When an isolated 0.68 nm thick (110) slab of tungsten silicide (WSi2) (I4/mmm) (3 ML thick) is calculated with PBEsol on rescaled r2SCAN geometries, the N(E_F) is 0.879 states/(eV atom).
When an isolated 1.12 nm thick (110) slab of Mo (Im-3m) (5 atomic layers thick, top surface covered by an ordered fluorine overlayer at 7.1 atoms nm⁻²) is calculated with RPBE on rescaled r2SCAN geometries, the N(E_F) per atom of the conductor is 0.745 states/(eV atom).
We ran LDA on PBEsol geometries on Ni5Al3 (amorphous) (quenched from the melt) (remark: a learned potential made the glass) and found that its electronic density of states at the Fermi energy is 0.59 states/(eV atom) and its energy above the Cmmm crystal is 0.177 eV/atom.
We ran PBEsol on rescaled r2SCAN geometries on an isolated 1.94 nm thick (100) slab of RuAl intermetallic (Pm-3m) (13-layer slab, Al-terminated on both sides) and found that its N(E_F) is 0.652 states/(eV atom).
We ran r2SCAN on PBEsol geometries on a random distribution of O on the N sublattice of tungsten nitride (W2N) (I4_1/amd) (N-site fraction 9%, overall site fraction 3.1/100) and found that its N(E_F) is 0.53 states/(eV atom).
When a freestanding 0.57-nm-diameter nanowire oriented along the [110] direction of IrAl intermetallic (Pm-3m) (8 atoms per unit cell, composition Al4Ir4) is calculated with PBEsol + non-self-consistent spin-orbit coupling on rescaled r2SCAN geometries, the smeared DOS at E_F (Fermi level inside the gap) is 0.237 states/(eV atom).
We ran r2SCAN on PBEsol geometries on a random distribution of S on the C sublattice of tungsten carbide (WC) (P-6m2) (C-site fraction 24%, overall site fraction 11.8/100) and found that its N(E_F) is 0.28 states/(eV atom).
When an isolated 1.01 nm thick (0001) slab of tantalum nitride (TaN) (P-6m2) (7-layer slab, Ta-terminated on both sides) is calculated with PBEsol + non-self-consistent spin-orbit coupling on rescaled r2SCAN geometries (remark: functionals differ widely on its moments), the N(E_F) is 0.436 states/(eV atom).
We ran DFT-PBEsol on W72Si18N10 (amorphous) (quenched from the melt) (remark: a learned potential made the glass) and found that its electronic density of states at the Fermi energy is 0.57 states/(eV atom).
We ran LDA on PBEsol geometries on a random distribution of Al on the Cu sublattice of Cu (Fm-3m) (concentration of 2.9 per 100 host sites) and found that its N(E_F) is 0.29 states/(eV atom).
When a random distribution of Al on the Ti sublattice of TiAl intermetallic (P4/mmm) (Ti-site fraction 12%, overall site fraction 5.9/100) is calculated with r2SCAN on PBEsol geometries, the N(E_F) is 0.64 states/(eV atom).
When a free-standing 2.24 nm thick (110) film of W (Im-3m) (10 atomic layers) is calculated with PBEsol + non-self-consistent spin-orbit coupling on rescaled r2SCAN geometries, the N(E_F) is 0.532 states/(eV atom).
When a freestanding 0.66-nm-diameter nanowire oriented along the [110] direction of niobium phosphide (NbP) (I4_1md) (10 atoms per unit cell, composition Nb5P5) is calculated with RPBE on rescaled r2SCAN geometries (remark: partly reconstructed from the ideal cut), the N(E_F) is 0.482 states/(eV atom).
When an isolated 0.71 nm thick (110) slab of Al (Fm-3m) (5 ML thick) is calculated with RPBE on rescaled r2SCAN geometries, the N(E_F) is 0.325 states/(eV atom).
We ran LDA on PBEsol geometries on a random distribution of Cl on the N sublattice of hafnium nitride (HfN) (Fm-3m) (N-site fraction 12%, overall site fraction 5.8/100) and found that its N(E_F) is 0.33 states/(eV atom).
We ran r2SCAN on rescaled PBEsol geometries on a free-standing 1.31 nm diameter [110] nanowire of CoAl (Pm-3m) (48 atoms per repeat, as Al24Co24) and found that its N(E_F) is 0.309 states/(eV atom).
We ran r2SCAN on PBEsol geometries on randomly located zirconium vacancy defects (V_Zr) in Al3Zr intermetallic (I4/mmm) (D0_23 structure, 5.8 defects per 100 lattice sites, i.e. 23% of the Zr sublattice) and found that its N(E_F) is 0.31 states/(eV atom).
When an isolated 0.67 nm thick (010) slab of nickel silicide (NiSi) (Pnma) (4 atomic layers thick, top surface covered by an ordered nitrogen overlayer at 3.5 atoms nm⁻²) is calculated with DFT-r2SCAN, the N(E_F) per atom of the conductor is 0.283 states/(eV atom).
When a freestanding 1.2-nm-diameter nanowire oriented along the [100] direction of PtAl intermetallic (P2_13) (38 atoms per unit cell, composition Al19Pt19) is calculated with DFT-r2SCAN, the N(E_F) is 0.373 states/(eV atom).
We ran r2SCAN on PBEsol geometries on a random distribution of Ti on the Si sublattice of titanium silicide (TiSi2) (Fddd) (Si-site fraction 9%, overall site fraction 6.2/100) and found that its N(E_F) is 0.48 states/(eV atom).
We ran LDA on PBEsol geometries on amorphous Ti36Al54C10 (melt-quenched) (remark: some light atoms bonded to each other; a learned potential made the glass) and found that its electronic density of states at the Fermi energy is 0.63 states/(eV atom).
We ran DFT-PBEsol on randomly placed interstitial C atoms in Ir (Fm-3m) (5.8 per 100 lattice sites) and found that its N(E_F) is 0.96 states/(eV atom).
We ran RPBE on rescaled r2SCAN geometries on an isolated 1.18 nm thick (111) slab of Al3Sc intermetallic (Pm-3m) (5 atomic layers thick, top surface covered by an ordered fluorine overlayer at 3.5 atoms nm⁻²) and found that its N(E_F) per atom of the conductor is 0.459 states/(eV atom).
We ran RPBE on rescaled r2SCAN geometries on a freestanding 1.97-nm-diameter nanowire oriented along the [111] direction of Nb (Im-3m) (48 atoms per unit cell) and found that its N(E_F) is 1.31 states/(eV atom).
When randomly located aluminum vacancy defects (V_Al) in Al3Ti intermetallic (I4/mmm) (D0₂₂ structure, 6.2 defects per 100 lattice sites, i.e. 8% of the Al sublattice) is calculated with r2SCAN on PBEsol geometries, the N(E_F) is 0.55 states/(eV atom).
We ran RPBE on rescaled r2SCAN geometries on an isolated 1.21 nm thick (110) slab of NiAl intermetallic (Pm-3m) (6 atomic layers thick, top surface covered by an ordered chlorine overlayer at 8.6 atoms nm⁻²) and found that its N(E_F) per atom of the conductor is 0.502 states/(eV atom).
When an isolated 0.68 nm thick (111) slab of Pt (Fm-3m) (3 ML thick) is calculated with r2SCAN on rescaled PBEsol geometries, the N(E_F) is 2.29 states/(eV atom).
We ran DFT-r2SCAN on a freestanding 0.8-nm-diameter nanowire oriented along the [110] direction of RhAl intermetallic (Pm-3m) (16 atoms per unit cell, composition Al8Rh8) and found that its N(E_F) is 0.315 states/(eV atom).
We ran RPBE on rescaled r2SCAN geometries on a freestanding 0.98-nm-diameter nanowire oriented along the [111] direction of Ag (Fm-3m) (31 atoms per unit cell) and found that its N(E_F) is 0.383 states/(eV atom).
When a freestanding 1.28-nm-diameter nanowire oriented along the [110] direction of tantalum arsenide (TaAs) (I4_1md) (36 atoms per unit cell, composition Ta18As18) is calculated with PBEsol + non-self-consistent spin-orbit coupling on rescaled r2SCAN geometries (remark: partly reconstructed from the ideal cut), the N(E_F) is 0.503 states/(eV atom).
We ran LDA on PBEsol geometries on randomly located hafnium vacancy defects (V_Hf) in hafnium silicide (HfSi2) (Cmcm) (Hf-site fraction 18%, overall site fraction 5.9/100) and found that its N(E_F) is 0.27 states/(eV atom).
We ran LDA on PBEsol geometries on randomly located ruthenium vacancy defects (V_Ru) in ruthenium silicide (RuSi) (Pm-3m) (Ru-site fraction 12%, overall site fraction 6.1/100) and found that its N(E_F) is 0.24 states/(eV atom).